DFT results

Within HSE06 (partly with r2SCAN force constants) + T-matrix and Boltzmann transport, substitutional Sn in diamond cubic silicon [Fd-3m] (charge state q = 0) (remark: the same calculation in r2SCAN missed its lab check) is found to have a defect concentration nd that lowers κL by 10% at 300 K of 3.1e+18 cm⁻³ and a defect concentration nd that lowers κL by 50% at 300 K of 7.6e+19 cm⁻³.
A Fe atom occupying a Zn lattice site in indium gallium zinc oxide [R3m] (ordered structure, charge state +2, 4 unpaired electrons, phonon-carrier scattering neglected, directionally averaged) was studied in PBEsol (partly with r2SCAN force constants) + T-matrix and Boltzmann transport (remark: the same calculation in r2SCAN missed its lab check on dopants that give free carriers; the defect's scattering is probably a little low; leaves out scattering by the defect's spin or reorientation; the real, disordered material conducts heat much less well), where its defect concentration nd that lowers κL by 10% at 300 K equals 4.2e+19 cm⁻³ and its defect concentration nd that lowers κL by 50% at 300 K equals 9.2e+20 cm⁻³.
Within PBEsol (partly with r2SCAN force constants) + T-matrix and Boltzmann transport, Sn on B's site in BN [F-43m] (charge +1, no free-carrier scattering) (remark: the same calculation in r2SCAN missed its lab check on dopants that give free carriers; the defect's scattering is probably a little low; from a small supercell, whose images affect the defect strongly) is found to have a defect concentration nd that lowers κL by 10% at 300 K of 2.5e+18 cm⁻³ and a defect concentration nd that lowers κL by 50% at 300 K of 4.8e+19 cm⁻³.
A Ta atom occupying a Si lattice site in 4H-silicon carbide [P63mc] (4H, Si(k) site, q = +1, free-carrier scattering neglected, directionally averaged) was studied in PBEsol (partly with r2SCAN force constants) + T-matrix and Boltzmann transport (remark: the same calculation in r2SCAN missed its lab check on dopants that give free carriers; the defect's scattering is probably a little low; from a small supercell, whose images affect the defect strongly), where its defect concentration nd that lowers κL by 10% at 300 K equals 7.2e+17 cm⁻³ and its defect concentration nd that lowers κL by 50% at 300 K equals 2.5e+19 cm⁻³.
Within PBEsol (partly with r2SCAN force constants) + T-matrix and Boltzmann transport, a Zr atom occupying a B lattice site in cubic boron arsenide [F-43m] (q = +1, Zr relaxed off-site, no electron–phonon scattering) (remark: the same calculation in r2SCAN missed its lab check on dopants that give free carriers; from a small supercell, whose images affect the defect strongly) is found to have a defect concentration nd that lowers κL by 10% at 300 K of 3.4e+17 cm⁻³ and a defect concentration nd that lowers κL by 50% at 300 K of 3.5e+18 cm⁻³.
I on As's site in zinc-blende GaAs [F-43m] (charge +2, no free-carrier scattering) was studied in r2SCAN + T-matrix and Boltzmann transport (remark: this method missed its lab check on dopants that give free carriers; the defect's scattering is probably a little low), where its defect concentration nd that lowers κL by 10% at 300 K equals 8.7e+18 cm⁻³ and its defect concentration nd that lowers κL by 50% at 300 K equals 1.3e+20 cm⁻³.
Within PBEsol (partly with r2SCAN force constants) + T-matrix and Boltzmann transport, a Ge atom occupying a Ga lattice site in corundum-type gallium oxide (q = +1, w/o free-carrier scattering, directional avg.) (remark: the same calculation in r2SCAN missed its lab check on dopants that give free carriers; the defect's scattering is probably a little low) is found to have a defect concentration nd that lowers κL by 10% at 300 K of 8.2e+20 cm⁻³.
Within r2SCAN + T-matrix and Boltzmann transport, an O atom occupying a N lattice site in wurtzite aluminum nitride (q = +1, w/o free-carrier scattering, directional avg.) (remark: this method missed its lab check on dopants that give free carriers; the defect's scattering is probably a little low) is found to have a defect concentration nd that lowers κL by 10% at 300 K of 6.8e+19 cm⁻³.
Within PBEsol (partly with r2SCAN force constants) + T-matrix and Boltzmann transport, interstitial N in zinc-blende GeSi [F-43m] (ordered model, charge -1, no free-carrier scattering) (remark: the same calculation in r2SCAN missed its lab check on dopants that give free carriers; from a small supercell, whose images affect the defect strongly; the real, disordered material conducts heat much less well) is found to have a defect concentration nd that lowers κL by 10% at 300 K of 2e+18 cm⁻³ and a defect concentration nd that lowers κL by 50% at 300 K of 4.1e+19 cm⁻³.
A N atom occupying an O lattice site in rock salt magnesium oxide (zero net charge, N↑ − N↓ = 1) was studied in HSE06 (partly with r2SCAN force constants) + T-matrix and Boltzmann transport (remark: the same calculation in r2SCAN missed its lab check; leaves out scattering by the defect's spin or reorientation; the change in the bonds probably reaches beyond the atoms calculated), where its defect concentration nd that lowers κL by 10% at 300 K equals 5.2e+19 cm⁻³ and its defect concentration nd that lowers κL by 50% at 300 K equals 8.6e+20 cm⁻³.
Nb on Al's site in α-Al2O3 [R-3c] (charge +2, no free-carrier scattering, averaged over directions) was studied in PBEsol (partly with r2SCAN force constants) + T-matrix and Boltzmann transport (remark: the same calculation in r2SCAN missed its lab check on dopants that give free carriers; the defect's scattering is probably a little low; may not be converged in the phonon mesh), where its defect concentration nd that lowers κL by 10% at 300 K equals 2.1e+19 cm⁻³ and its defect concentration nd that lowers κL by 50% at 300 K equals 3.7e+20 cm⁻³.
Within r2SCAN + T-matrix and Boltzmann transport, a Si atom occupying an In lattice site in c-indium oxide (+1 charge state on the S6 indium site, excluding phonon scattering by free carriers) (remark: this method missed its lab check on dopants that give free carriers; the defect's scattering is probably a little low) is found to have a defect concentration nd that lowers κL by 10% at 300 K of 1.3e+20 cm⁻³.
Substitutional S in diamond-cubic germanium (charge state q = 0) was studied in PBEsol (partly with r2SCAN force constants) + T-matrix and Boltzmann transport (remark: the same calculation in r2SCAN missed its lab check; rough, as its electronic state depends on the k-points; the host's gap nearly or wholly closes in this functional; the force constants are rough), where its defect concentration nd that lowers κL by 10% at 300 K equals 1.1e+19 cm⁻³ and its defect concentration nd that lowers κL by 50% at 300 K equals 1.8e+20 cm⁻³.
V_Hf in monoclinic hafnium oxide (q = -4, w/o free-carrier scattering, directional avg.) was studied in HSE06 (partly with r2SCAN force constants) + T-matrix and Boltzmann transport (remark: the same calculation in r2SCAN missed its lab check on dopants that give free carriers; the defect's scattering is probably a little low; the change in the bonds probably reaches beyond the atoms calculated; the host's anharmonic force constants fit less well than usual; a lower structure may have been missed; this charge state may not be the stable one), where its defect concentration nd that lowers κL by 10% at 300 K equals 1.6e+19 cm⁻³ and its defect concentration nd that lowers κL by 50% at 300 K equals 2.3e+20 cm⁻³.
Substitutional Cl in cubic diamond (carbon) (q = -1, 2 unpaired spins, without phonon-carrier scattering) was studied in PBEsol (partly with r2SCAN force constants) + T-matrix and Boltzmann transport (remark: the same calculation in r2SCAN missed its lab check on dopants that give free carriers; leaves out scattering by the defect's spin or reorientation; from a small supercell, whose images affect the defect strongly; the force constants are rough), where its defect concentration nd that lowers κL by 10% at 300 K equals 1.2e+18 cm⁻³ and its defect concentration nd that lowers κL by 50% at 300 K equals 1.8e+19 cm⁻³.
Within r2SCAN + T-matrix and Boltzmann transport, F on P's site in zinc-blende InP [F-43m] (charge +2, F relaxed off the site, no free-carrier scattering) (remark: this method missed its lab check on dopants that give free carriers; the defect's scattering is probably a little low; rough, as a distortion around the defect is nearly unstable) is found to have a defect concentration nd that lowers κL by 10% at 300 K of 3.1e+17 cm⁻³ and a defect concentration nd that lowers κL by 50% at 300 K of 9.5e+18 cm⁻³.
A S atom occupying a P lattice site in 3C-gallium phosphide (charge state +1, free-carrier scattering neglected) was studied in r2SCAN + T-matrix and Boltzmann transport (remark: this method missed its lab check on dopants that give free carriers; the defect's scattering is probably a little low), where its defect concentration nd that lowers κL by 10% at 300 K equals 3.5e+19 cm⁻³ and its defect concentration nd that lowers κL by 50% at 300 K equals 5.4e+20 cm⁻³.
Within PBEsol (partly with r2SCAN force constants) + T-matrix and Boltzmann transport, a Sb atom occupying a B lattice site in c-boron phosphide (defect charge +1, spin moment 1 μB, phonon-electron scattering not included) (remark: the same calculation in r2SCAN missed its lab check on dopants that give free carriers; leaves out scattering by the defect's spin or reorientation; from a small supercell, whose images affect the defect strongly) is found to have a defect concentration nd that lowers κL by 10% at 300 K of 1.6e+18 cm⁻³ and a defect concentration nd that lowers κL by 50% at 300 K of 2.7e+19 cm⁻³.
Within PBEsol (partly with r2SCAN force constants) + T-matrix and Boltzmann transport, a Nb atom occupying a Ga lattice site in wurtzite gallium nitride [P63mc] (q = +2, w/o free-carrier scattering, directional avg.) (remark: the same calculation in r2SCAN missed its lab check on dopants that give free carriers; the defect's scattering is probably a little low; from a small supercell, whose images affect the defect strongly) is found to have a defect concentration nd that lowers κL by 10% at 300 K of 1.5e+19 cm⁻³ and a defect concentration nd that lowers κL by 50% at 300 K of 2.2e+20 cm⁻³.
A Ga atom occupying an In lattice site in zinc blende indium arsenide [F-43m] (charge state q = 0) was studied in HSE06 (partly with r2SCAN force constants) + T-matrix and Boltzmann transport (remark: the same calculation in r2SCAN missed its lab check), where its defect concentration nd that lowers κL by 10% at 300 K equals 5.2e+19 cm⁻³ and its defect concentration nd that lowers κL by 50% at 300 K equals 8.9e+20 cm⁻³.
V_Zr in baddeleyite (zirconia) (q = -4, w/o free-carrier scattering, directional avg.) was studied in PBEsol (partly with r2SCAN force constants) + T-matrix and Boltzmann transport (remark: the same calculation in r2SCAN missed its lab check on dopants that give free carriers; the defect's scattering is probably a little low; the change in the bonds probably reaches beyond the atoms calculated; the host's anharmonic force constants fit less well than usual; a lower structure may have been missed; this charge state may not be the stable one), where its defect concentration nd that lowers κL by 10% at 300 K equals 1.6e+19 cm⁻³ and its defect concentration nd that lowers κL by 50% at 300 K equals 2.4e+20 cm⁻³.
Within r2SCAN + T-matrix and Boltzmann transport, a C atom occupying a Si lattice site in β-silicon nitride [P63/m] (-2 charge state, C relaxed off-center, excluding scattering by free carriers, orientationally averaged) (remark: this method missed its lab check on dopants that give free carriers; the defect's scattering is probably a little low; this method makes the pure crystal's conductivity far too high; a defect's relative effect may be much too large) is found to have a defect concentration nd that lowers κL by 10% at 300 K of 8.9e+18 cm⁻³ and a defect concentration nd that lowers κL by 50% at 300 K of 1.4e+20 cm⁻³.